compound & symmetry & method & result \\
\hline
Ge$_3$Si$_3$C & Cm, no. 8 & PET-MAD-S 1.6 (machine-learned potential) & arithmetic mean of the Voigt and Reuss shear moduli 62.51 GPa; E$_{Hill}$ 154.0 GPa \\
AgKTe & P4/nmm, no. 129 & PET-MAD-S 1.6+D3(BJ) (machine-learned potential) & arithmetic mean of the Voigt and Reuss shear moduli 13.08 GPa; E$_{Hill}$ 34.10 GPa; C11 54.37 GPa; C12 10.08 GPa; C13 21.76 GPa; C33 44.16 GPa \\